Calculated properties

| Formula | Space group | System | Theory | Remark | Result |
|---|---|---|---|---|---|
| ($\bar{1}$11)-oriented monoclinic HfO$_2$ after surface hydroxylation (2.3 × 10¹⁴ terminal and 2.3 × 10¹⁴ bridging OH groups/cm²) | - | C atom (in C2H6HfO2; bonded to 3 H and O; C-O 1.43 Å) of the adsorbed product of the step O-H* + O-Hf(OMe)3* → (O)2Hf(OMe)2* + MeOH (earlier: Hf(OMe)4 monomer binds at O-H and loses OMe as MeOH), adsorbate coverage of 0.76 per nm² | PBEsol ΔSCF on r2SCAN+rVV10 geometries | not checked against measurements; the product may have lower forms | C 1s XPS chemical shift from C bound to 3 H and one O in gas-phase hafnium(IV) methoxide -1.14 eV |
| clean Ru(0001) | - | C atom (bonded to H and 2 C, and to 3 Ru of the surface; one of 2 alike) of intact adsorbed MgCp2, adsorbate coverage of 0.99 per nm² | PBEsol ΔSCF on r2SCAN+rVV10 geometries | not checked against measurements; partly dissociated, with a bond stretched by over 18% | core-level C 1s binding-energy shift (relative to C bonded to H, 2 C and Mg in gaseous MgCp2, after adding the adsorbate-free surface's work function) 0.12 eV |
| α-cristobalite SiO$_2$(101) with 4.9 Q³ silanols/nm² | - | C atom (in C6H17HfN2Se; bonded to 3 H and C; one of 2 alike) of the adsorbed product of the step O-Hf(NEtMe)3* + H2Se → O-Hf(NEtMe)2(SeH)* + HNEtMe (earlier: Hf(NEtMe)4 binds at O-H and loses NEtMe as HNEtMe), adsorbate coverage of 0.61 per nm² | r2SCAN ΔSCF on r2SCAN+rVV10 geometries | not checked against measurements; the product may have lower forms | C 1s core-level shift (CLS) relative to the C atom with 3 H and one C as nearest neighbors in the free Hf(NEtMe)4 molecule -0.42 eV; initial-state part of the C 1s shift (relative to C bonded to 3 H and C in gaseous Hf(NEtMe)4) 0.20 eV; final-state (screening) part of the C 1s shift (relative to C bonded to 3 H and C in gaseous Hf(NEtMe)4) -0.62 eV |
| (111) face of silicon whose topmost atoms each carry a single hydrogen atom | - | C atom (in CHF2; bonded to H and 2 F, and to Si of the surface) of reacted CF2 (turned into CHF2 (with H from the slab, on Si)), adsorbate coverage of 0.87 per nm² | PBEsol ΔSCF on r2SCAN+rVV10 geometries | not checked against measurements; other products may be lower | C 1s binding energy shift relative to C bonded to 2 F in gas-phase CF$_2$ -5.14 eV |
| clean Cu(111) | - | C atom (in C3H7Cl2Si; bonded to 2 H, C and Si) of reacted Si(nPr)Cl3 (split into C3H7Cl2Si (on Cu) and Cl (on Cu)), adsorbate coverage of 1.14 per nm² | RPBE ΔSCF on r2SCAN+rVV10 geometries | not checked against measurements; other products may be lower | core-level C 1s binding-energy shift (relative to C bonded to 2 H, C and Si in gaseous Si(nPr)Cl3, after adding the adsorbate-free surface's work function) -2.03 eV |
| 4H-SiC | P63mc | Ga on Si's site, 4H polytype, charge -1, on the Si site with 4 C at 1.89 to 1.90 Å, atom: C with 3 Si at 1.84 to 1.85 Å and 1 Ga at 2.00 Å, 2.0 Å from the defect | r2SCAN ΔSCF | such values missed their lab check | C 1s binding energy shift with respect to the corresponding site in the pristine bulk -0.94 eV; C 1s core-level binding energy shift relative to the average over C sites in the perfect crystal -0.91 eV; C 1s initial-state CLS vs. the equivalent site in defect-free bulk -0.87 eV; screening contribution to the C 1s binding-energy shift with respect to the corresponding site in the pristine crystal -0.07 eV |
| hydroxylated α-Al$_2$O$_3$(0001) (15.3 bridging OH/nm²) | - | C atom (bonded to 2 H, C and Al; one of 3 alike) of intact adsorbed AlEt3, adsorbate coverage of 0.73 per nm² | PBEsol ΔSCF on r2SCAN+rVV10 geometries | not checked against measurements | C 1s binding energy shift relative to C bonded to 2 H, C and Al in gas-phase triethylaluminum -1.79 eV |
| β-Si3N4(0001) with 6.0 NH2 and 6.0 NH per nm² | - | C atom (in C9H21O3Ti; bonded to 3 H and C; one of 6 alike) of the adsorbed product of the step N-H* + Ti(OiPr)4 → N-Ti(OiPr)3* + iPrOH, coverage 0.67 per nm² | HSE06 ΔSCF on r2SCAN+rVV10 geometries | not checked against measurements; the product may have lower forms | core-level C 1s binding-energy shift (relative to C bonded to 3 H and C in gaseous Ti(OiPr)4) -1.03 eV |
| bare CoSi$_2$(111) slab whose topmost trilayer is Si–Co–Si | - | C atom (in C8H21N2Si; bonded to 2 H, N and C; one of 4 alike) of reacted SiH2(NEt2)2 (split into C8H21N2Si (on Co and Si) and H (on Co)), adsorbate coverage of 0.91 per nm² | r2SCAN ΔSCF on r2SCAN+rVV10 geometries | not checked against measurements; other products may be lower | core-level C 1s binding-energy shift (relative to C bonded to 2 H, N and C in gaseous SiH2(NEt2)2, after adding the adsorbate-free surface's work function) 0.09 eV; initial-state part of the C 1s shift (relative to C bonded to 2 H, N and C in gaseous SiH2(NEt2)2, after adding the adsorbate-free surface's work function) 2.11 eV; final-state (screening) part of the C 1s shift (relative to C bonded to 2 H, N and C in gaseous SiH2(NEt2)2, after adding the adsorbate-free surface's work function) -2.02 eV |
| a-InGaZnO$_4$ (6.9 OH/nm²) | - | C atom (bonded to H, 2 C and Mg; C-C 1.42 Å, C-Mg 2.34 Å; one of 5 alike) of intact adsorbed MgCp2, adsorbate coverage of 0.86 per nm² | r2SCAN ΔSCF on r2SCAN+rVV10 geometries | not checked against measurements; one small patch, and a learned potential made the glass; the surface is metastable, as it has a lower form; partly dissociated, with a bond stretched by over 18%; a bond of the surface opens | ΔBE(C 1s) vs. C bonded to H, 2 C and Mg in MgCp2(g) -1.43 eV; initial-state part of the C 1s shift (relative to C bonded to H, 2 C and Mg in gaseous MgCp2) -0.52 eV; final-state (screening) part of the C 1s shift (relative to C bonded to H, 2 C and Mg in gaseous MgCp2) -0.91 eV |
| pristine RuAl (110) facet | - | C atom (bonded to H, 2 C and Ru; one of 8 alike) of intact adsorbed RuCp2, adsorbate coverage of 1.00 per nm² | RPBE ΔSCF on r2SCAN+rVV10 geometries | not checked against measurements; at best metastable, as a reacted form is lower; the hole is probably overscreened in this small cell; a charge-transfer final state, so the main line may lie higher | E$_B$(C 1s) + Φ(adsorbate-free surface) − E$_B$(C 1s, C bonded to H, 2 C and Ru in RuCp2 gas) -0.15 eV |
| Mo(110), with half a layer of O in threefold hollows (2×1) | - | C atom (bonded to 2 H and 2 C; one of 2 alike) of intact adsorbed BuOH, coverage 0.89 per nm² | PBEsol ΔSCF on r2SCAN+rVV10 geometries | not checked against measurements; the hole is probably overscreened in this small cell | core-level C 1s binding-energy shift (relative to C bonded to 2 H and 2 C in gaseous BuOH, 1.52 and 1.52 Å from its heavy neighbours, after adding the adsorbate-free surface's work function) -0.19 eV |
| (111) face of TiN with a full O adlayer, one-third H-capped, occupying the positions of the missing next N layer | - | C atom (in C5H14AlO; bonded to 3 H and Al; one of 2 alike) of reacted AlMe2(OiPr) (turned into C5H14AlO (with H from the slab, on O)), adsorbate coverage of 1.08 per nm² | r2SCAN ΔSCF on r2SCAN+rVV10 geometries | not checked against measurements; an idealized termination; other products may be lower; the hole is probably overscreened in this small cell | C 1s BE shift referenced to C with 3 H and one Al as bonded neighbours in Me2Al(OiPr) vapour, after addition of the adsorbate-free substrate's work function -1.63 eV; final-state (screening) part of the C 1s shift (relative to C bonded to 3 H and Al in gaseous AlMe2(OiPr), after adding the adsorbate-free surface's work function) -1.27 eV |